DFT results

We ran PBE on a two-dimensional structure of SnSSe and found that its electron affinity χ is 5.33 eV.